Relaxed structures from a DFT study of the reaction O-H* + (O)2SiCl2* → (O)3SiCl* + HCl (later ligand exchange; following O-H* + SiCl4 → O-SiCl3* + HCl and then O-H* + O-SiCl3* → (O)2SiCl2* + HCl; the grafted Si is bonded to three O of the surface) on hydroxylated monoclinic HfO2(001), with 7.6 bridging OH per nm²

They can include metastable forms, forms that only their symmetry keeps from distorting, and reference structures, such as a clean host or a free molecule. Many lattices were held, and may come from another functional. Learned potentials proposed many of the starting structures, and made any amorphous part.

A slab (2 Cl, 14 H, 32 Hf, 72 O and 1 Si atoms), relaxed in r2SCAN+rVV10 with the first 36 atoms held:
121
Lattice="10.179 0 0 0 10.3684 0 0 0 27.5" pbc="T T F"
H 3.292 1.962 6
H 8.381 1.962 6.001
H 3.289 7.146 6
H 8.379 7.145 6
O 3.831 1.323 6.473
O 8.92 1.324 6.473
O 3.829 6.508 6.472
O 8.919 6.507 6.472
H 0.565 0.193 6.641
H 5.654 0.192 6.641
H 0.564 5.377 6.64
H 5.653 5.374 6.643
O 4.339 3.886 6.775
O 9.429 3.885 6.775
O 4.34 9.07 6.774
O 9.429 9.07 6.774
O 1.188 0.791 7.1
O 6.277 0.791 7.099
O 1.187 5.975 7.099
O 6.276 5.973 7.1
Hf 2.993 4.966 7.691
Hf 8.083 4.966 7.691
Hf 2.994 10.15 7.691
Hf 8.083 10.15 7.691
Hf 5.069 2.406 7.925
Hf 10.158 2.406 7.924
Hf 5.069 7.59 7.924
Hf 10.158 7.59 7.924
O 1.733 3.438 8.218
O 6.823 3.437 8.218
O 1.733 8.621 8.218
O 6.823 8.621 8.218
O 3.591 1.225 9.029
O 8.681 1.225 9.029
O 3.592 6.409 9.028
O 8.681 6.409 9.028
O 4.032 3.884 9.312
O 9.125 3.89 9.306
O 4.036 9.072 9.302
O 9.12 9.069 9.303
O 5.907 1.638 9.821
O 0.808 1.654 9.834
O 0.808 6.836 9.84
O 5.907 6.818 9.819
Hf 2.459 2.778 10.205
Hf 7.556 2.769 10.191
Hf 2.467 7.958 10.193
Hf 7.549 7.954 10.194
Hf 9.789 0.211 10.644
Hf 4.691 0.224 10.65
Hf 4.694 5.401 10.65
Hf 9.796 5.397 10.66
O 1.312 4.277 10.944
O 1.303 9.449 10.925
O 6.372 9.436 10.944
O 6.374 4.242 10.951
O 3.124 1.332 11.597
O 8.219 1.322 11.587
O 3.124 6.509 11.602
O 8.215 6.512 11.605
O 3.628 3.848 11.89
O 8.705 3.833 11.851
O 3.62 9.021 11.852
O 8.697 9.025 11.855
O 0.358 0.88 12.515
O 5.453 0.932 12.515
O 5.467 6.106 12.493
O 0.339 6.06 12.56
Hf 7.137 4.945 12.797
Hf 2.07 4.953 12.847
Hf 2.062 10.134 12.798
Hf 7.135 10.146 12.795
Hf 9.394 2.388 13.243
Hf 4.282 2.415 13.292
Hf 4.255 7.557 13.258
Hf 9.353 7.586 13.259
O 0.903 3.463 13.579
O 0.838 8.687 13.587
O 5.917 8.713 13.636
O 5.952 3.537 13.667
O 7.805 1.285 14.147
O 2.713 1.285 14.161
O 2.695 6.484 14.181
O 7.756 6.451 14.203
O 8.319 3.924 14.389
O 3.15 9.136 14.396
O 8.228 9.135 14.404
O 3.189 3.973 14.487
O 5.01 1.72 15.241
O 10.082 1.757 15.231
O 5.006 6.878 15.175
O 9.998 6.996 15.244
Hf 1.689 2.748 15.525
Hf 6.774 2.728 15.525
Hf 1.623 7.959 15.51
Hf 6.699 7.964 15.475
Hf 8.883 5.342 15.704
Hf 3.735 0.188 15.772
Hf 8.846 0.207 15.757
Hf 3.705 5.438 15.942
O 0.472 4.425 16.194
O 0.497 9.63 16.303
O 5.569 9.582 16.312
O 5.498 4.281 16.479
H 1.092 5.123 16.573
O 2.129 6.401 16.647
O 7.466 1.243 16.689
O 2.378 1.252 16.701
H 6.21 10.244 16.664
H 1.132 10.268 16.707
O 7.342 6.359 16.805
O 8.056 8.896 16.841
O 7.84 3.996 16.902
O 2.947 8.947 16.914
O 2.82 3.82 17.016
Si 6.604 5.016 17.472
H 3.458 8.349 17.477
H 3.311 3.226 17.59
H 8.024 8.729 17.787
Cl 4.741 6.452 18.143
Cl 6.828 4.605 19.467

A slab (2 Cl, 14 H, 32 Hf, 72 O and 1 Si atoms), relaxed in r2SCAN+rVV10 with the first 36 atoms held:
121
Lattice="10.179 0 0 0 10.3684 0 0 0 27.5" pbc="T T F"
H 3.292 1.962 6
H 8.381 1.962 6.001
H 3.289 7.146 6
H 8.379 7.145 6
O 3.831 1.323 6.473
O 8.92 1.324 6.473
O 3.829 6.508 6.472
O 8.919 6.507 6.472
H 0.565 0.193 6.641
H 5.654 0.192 6.641
H 0.564 5.377 6.64
H 5.653 5.374 6.643
O 4.339 3.886 6.775
O 9.429 3.885 6.775
O 4.34 9.07 6.774
O 9.429 9.07 6.774
O 1.188 0.791 7.1
O 6.277 0.791 7.099
O 1.187 5.975 7.099
O 6.276 5.973 7.1
Hf 2.993 4.966 7.691
Hf 8.083 4.966 7.691
Hf 2.994 10.15 7.691
Hf 8.083 10.15 7.691
Hf 5.069 2.406 7.925
Hf 10.158 2.406 7.924
Hf 5.069 7.59 7.924
Hf 10.158 7.59 7.924
O 1.733 3.438 8.218
O 6.823 3.437 8.218
O 1.733 8.621 8.218
O 6.823 8.621 8.218
O 3.591 1.225 9.029
O 8.681 1.225 9.029
O 3.592 6.409 9.028
O 8.681 6.409 9.028
O 4.039 3.887 9.308
O 9.116 3.886 9.316
O 4.034 9.071 9.304
O 9.122 9.068 9.299
O 0.817 1.645 9.819
O 5.904 1.642 9.823
O 0.81 6.828 9.828
O 5.91 6.819 9.825
Hf 2.464 2.773 10.194
Hf 7.545 2.777 10.203
Hf 2.464 7.952 10.189
Hf 7.554 7.957 10.196
Hf 4.688 0.222 10.647
Hf 9.789 0.218 10.641
Hf 4.712 5.397 10.66
Hf 9.782 5.403 10.655
O 1.295 4.263 10.927
O 1.296 9.442 10.927
O 6.374 9.438 10.937
O 6.386 4.247 10.983
O 3.13 1.332 11.588
O 8.214 1.33 11.593
O 3.136 6.508 11.594
O 8.207 6.514 11.62
O 8.704 9.026 11.843
O 3.627 3.842 11.868
O 8.703 3.85 11.895
O 3.61 9.023 11.86
O 0.362 0.909 12.496
O 5.461 0.93 12.504
O 0.359 6.089 12.511
O 5.468 6.097 12.529
Hf 2.042 4.932 12.803
Hf 2.045 10.131 12.799
Hf 7.144 10.149 12.782
Hf 7.166 4.959 12.865
Hf 4.299 2.41 13.269
Hf 9.371 2.392 13.27
Hf 4.239 7.556 13.25
Hf 9.372 7.582 13.26
O 0.866 3.475 13.582
O 0.83 8.722 13.616
O 5.899 8.717 13.611
O 5.962 3.541 13.679
O 2.74 1.262 14.142
O 7.78 1.295 14.163
O 2.66 6.448 14.152
O 7.798 6.48 14.251
O 3.158 3.92 14.417
O 3.149 9.11 14.426
O 8.223 9.151 14.369
O 8.327 3.949 14.519
O 5.023 1.737 15.238
O 10.11 1.66 15.191
O 4.952 6.91 15.201
O 10.096 6.939 15.178
Hf 6.677 7.977 15.439
Hf 1.681 2.696 15.484
Hf 6.802 2.712 15.529
Hf 1.667 7.963 15.555
Hf 3.759 0.198 15.769
Hf 8.846 0.159 15.771
Hf 3.661 5.389 15.784
Hf 8.94 5.454 15.907
O 0.437 4.267 16.204
O 5.588 9.592 16.314
O 0.479 9.573 16.359
O 5.384 4.349 16.461
O 7.491 1.231 16.696
O 2.414 1.273 16.691
O 7.102 6.371 16.74
O 2.432 6.544 16.715
H 6.225 10.215 16.735
O 8.05 8.839 16.837
H 1.102 10.172 16.82
O 2.772 3.848 16.976
H 0.884 4.639 16.988
O 2.937 9.053 16.98
O 7.745 3.97 17.055
Si 6.541 4.998 17.399
H 3.293 3.254 17.524
H 8.517 8.27 17.473
H 3.383 8.4 17.526
Cl 9.663 6.312 18.159
Cl 5.928 5.234 19.298

A slab (1 Cl, 13 H, 32 Hf, 72 O and 1 Si atoms), relaxed in r2SCAN+rVV10 with the first 36 atoms held:
119
Lattice="10.179 0 0 0 10.3684 0 0 0 27.5" pbc="T T F"
H 3.292 1.962 6
H 8.381 1.962 6.001
H 3.289 7.146 6
H 8.379 7.145 6
O 3.831 1.323 6.473
O 8.92 1.324 6.473
O 3.829 6.508 6.472
O 8.919 6.507 6.472
H 0.565 0.193 6.641
H 5.654 0.192 6.641
H 0.564 5.377 6.64
H 5.653 5.374 6.643
O 4.339 3.886 6.775
O 9.429 3.885 6.775
O 4.34 9.07 6.774
O 9.429 9.07 6.774
O 1.188 0.791 7.1
O 6.277 0.791 7.099
O 1.187 5.975 7.099
O 6.276 5.973 7.1
Hf 2.993 4.966 7.691
Hf 8.083 4.966 7.691
Hf 2.994 10.15 7.691
Hf 8.083 10.15 7.691
Hf 5.069 2.406 7.925
Hf 10.158 2.406 7.924
Hf 5.069 7.59 7.924
Hf 10.158 7.59 7.924
O 1.733 3.438 8.218
O 6.823 3.437 8.218
O 1.733 8.621 8.218
O 6.823 8.621 8.218
O 3.591 1.225 9.029
O 8.681 1.225 9.029
O 3.592 6.409 9.028
O 8.681 6.409 9.028
O 4.028 3.883 9.329
O 9.127 3.89 9.307
O 4.034 9.072 9.305
O 9.121 9.063 9.303
O 0.815 1.647 9.823
O 5.909 1.642 9.812
O 0.812 6.831 9.83
O 5.908 6.819 9.82
Hf 2.452 2.778 10.213
Hf 7.548 2.78 10.189
Hf 2.465 7.955 10.188
Hf 7.552 7.953 10.198
Hf 4.689 0.237 10.645
Hf 9.795 0.203 10.636
Hf 4.699 5.406 10.661
Hf 9.8 5.399 10.658
O 1.327 4.291 10.945
O 1.298 9.428 10.938
O 6.374 9.442 10.933
O 6.375 4.25 10.957
O 3.129 1.346 11.598
O 8.224 1.325 11.576
O 3.128 6.525 11.606
O 8.231 6.512 11.605
O 8.699 3.842 11.852
O 3.619 9.048 11.862
O 8.702 9.019 11.867
O 3.63 3.872 11.955
O 0.371 0.884 12.478
O 5.465 0.954 12.491
O 5.48 6.128 12.49
O 0.365 6.078 12.551
Hf 7.152 4.963 12.82
Hf 2.054 10.125 12.819
Hf 7.131 10.138 12.79
Hf 2.066 4.957 12.867
Hf 9.354 2.353 13.202
Hf 4.263 7.594 13.231
Hf 4.299 2.402 13.311
Hf 9.367 7.57 13.284
O 0.883 3.453 13.519
O 0.834 8.709 13.649
O 5.931 8.719 13.617
O 5.951 3.563 13.667
O 7.786 1.264 14.136
O 2.719 1.257 14.152
O 7.807 6.44 14.206
O 2.721 6.489 14.184
O 8.349 3.888 14.419
O 8.235 9.118 14.416
O 3.164 9.127 14.456
O 3.142 3.956 14.651
O 10.107 1.611 15.109
O 5.053 6.896 15.109
O 5.059 1.687 15.192
O 10.063 6.948 15.28
Hf 1.532 2.773 15.461
Hf 6.788 2.754 15.532
Hf 6.76 7.957 15.468
Hf 1.657 7.955 15.556
Hf 8.819 0.192 15.772
Hf 3.707 0.298 15.798
Hf 9.018 5.23 15.797
Hf 3.824 5.546 15.865
O 0.478 4.246 16.26
O 5.519 9.537 16.286
O 5.45 4.227 16.393
O 0.428 9.546 16.401
O 7.527 1.302 16.695
O 2.54 1.601 16.72
O 2.407 6.53 16.744
O 7.371 6.391 16.774
H 6.125 10.084 16.821
O 7.752 4.05 16.944
O 7.96 8.958 16.935
O 2.842 9.149 17.021
H 1.01 9.99 17.039
Si 6.47 5.119 17.417
H 8.432 8.384 17.542
H 3.397 8.53 17.507
O 5.017 6.168 17.662
H 4.674 6.194 18.561
Cl 6.636 4.749 19.459

A slab (1 Cl, 13 H, 32 Hf, 72 O and 1 Si atoms), relaxed in r2SCAN+rVV10 with the first 36 atoms held:
119
Lattice="10.179 0 0 0 10.3684 0 0 0 27.5" pbc="T T F"
H 3.292 1.962 6
H 8.381 1.962 6.001
H 3.289 7.146 6
H 8.379 7.145 6
O 3.831 1.323 6.473
O 8.92 1.324 6.473
O 3.829 6.508 6.472
O 8.919 6.507 6.472
H 0.565 0.193 6.641
H 5.654 0.192 6.641
H 0.564 5.377 6.64
H 5.653 5.374 6.643
O 4.339 3.886 6.775
O 9.429 3.885 6.775
O 4.34 9.07 6.774
O 9.429 9.07 6.774
O 1.188 0.791 7.1
O 6.277 0.791 7.099
O 1.187 5.975 7.099
O 6.276 5.973 7.1
Hf 2.993 4.966 7.691
Hf 8.083 4.966 7.691
Hf 2.994 10.15 7.691
Hf 8.083 10.15 7.691
Hf 5.069 2.406 7.925
Hf 10.158 2.406 7.924
Hf 5.069 7.59 7.924
Hf 10.158 7.59 7.924
O 1.733 3.438 8.218
O 6.823 3.437 8.218
O 1.733 8.621 8.218
O 6.823 8.621 8.218
O 3.591 1.225 9.029
O 8.681 1.225 9.029
O 3.592 6.409 9.028
O 8.681 6.409 9.028
O 4.036 3.889 9.308
O 9.119 3.887 9.312
O 4.034 9.071 9.306
O 9.125 9.071 9.293
O 5.906 1.638 9.825
O 0.812 1.652 9.828
O 0.806 6.834 9.841
O 5.907 6.819 9.821
Hf 2.464 2.774 10.196
Hf 7.552 2.771 10.202
Hf 2.466 7.952 10.198
Hf 7.554 7.955 10.188
Hf 9.793 0.211 10.639
Hf 4.689 0.222 10.652
Hf 4.696 5.406 10.655
Hf 9.784 5.395 10.659
O 1.303 4.269 10.93
O 6.368 9.43 10.946
O 1.31 9.452 10.924
O 6.376 4.251 10.96
O 3.122 1.329 11.595
O 8.22 1.318 11.594
O 3.129 6.509 11.6
O 8.209 6.511 11.604
O 8.707 9.016 11.816
O 3.625 3.842 11.869
O 8.696 3.83 11.88
O 3.624 9.02 11.873
O 0.355 0.877 12.517
O 5.455 0.937 12.509
O 0.339 6.061 12.542
O 5.468 6.118 12.518
Hf 2.052 4.947 12.809
Hf 7.14 4.949 12.817
Hf 2.057 10.127 12.804
Hf 7.145 10.152 12.781
Hf 9.359 7.597 13.241
Hf 4.282 2.411 13.274
Hf 9.384 2.363 13.282
Hf 4.279 7.579 13.29
O 0.865 3.484 13.584
O 0.865 8.661 13.58
O 5.936 3.552 13.665
O 5.908 8.757 13.665
O 2.709 1.283 14.157
O 7.755 1.29 14.175
O 2.69 6.467 14.163
O 7.794 6.458 14.208
O 8.276 9.148 14.312
O 3.157 3.949 14.427
O 3.148 9.132 14.43
O 8.303 3.929 14.452
O 10.071 1.752 15.232
O 4.992 1.754 15.252
O 4.979 6.919 15.27
O 10.051 6.966 15.253
Hf 1.65 2.729 15.509
Hf 6.779 2.689 15.529
Hf 1.653 7.963 15.528
Hf 6.761 8.049 15.507
Hf 8.896 5.376 15.716
Hf 8.783 0.119 15.83
Hf 3.721 0.211 15.787
Hf 3.692 5.404 15.792
O 0.472 4.42 16.243
O 0.491 9.608 16.275
O 5.486 9.579 16.371
O 5.468 4.399 16.484
O 2.375 1.286 16.711
O 7.467 1.312 16.728
H 1.092 5.026 16.712
O 2.326 6.467 16.7
H 1.095 10.233 16.732
O 7.323 6.377 16.782
O 7.94 8.973 16.778
H 6.146 10.133 16.837
O 2.838 3.844 16.976
O 7.861 3.998 17.03
O 2.882 9.02 16.974
Si 6.655 5.021 17.397
H 3.342 3.216 17.5
H 3.422 8.401 17.472
Cl 6.093 5.252 19.316
